Calculated properties

formula, space group, case, method, heat of solution of Zn [eV], heat of solution of Zn at saturation [eV], change of volume by one atom of Zn [Å³]
Nb2N3, Pnma, dilute Zn solute, DFT (r2SCAN), 1.66, 2.04, -0.1
Ti2GeSi, P21/m, dilute Zn solute, DFT (r2SCAN), 0.64, 0.64, 0.0
Zr4C3, C2/m, dilute Zn solute, DFT (r2SCAN), 0.86, 1.33, 13.8
Zr3NbC4, R-3m, dilute Zn solute, DFT (r2SCAN), 2.74, 2.75, 11.3
YTa2N4, Cmcm, dilute Zn solute, DFT (r2SCAN), 0.89, 0.89, 0.4
ZrTi5C3, C2/m, dilute Zn solute, DFT (r2SCAN), 1.74, 2.45, 15.2
Fe3Ir2, C2/m, dilute Zn solute, DFT (r2SCAN), -0.19, 0.13, 1.6
Mn3Co8Si5, Pm-3m, dilute Zn solute, DFT (r2SCAN), 0.04, 0.17, 0.4